DFT results

cadmium zinc oxide (CdZn3O4) (Cm), P1-type order, 46% pairs of dissimilar atoms | GGA-PBEsol | volume per atom: 12.9 Å3/atom
manganese zinc oxide (MnZnO2) (P-6m2) | GGA-PBEsol (remark: not the ground state) | volume per atom: 11.9 Å3/atom
Rh2NiCu intermetallic (Cm), uniaxial strain ∥ [100]: +1.5% | PET-OMat-S (machine-learned potential) | volume per atom: 12.9 Å3/atom
magnesium cadmium oxide (Mg2CdO3) (C2/m), +1.5% isotropic strain within the (100) plane | LDA | volume per atom: 10.6 Å3/atom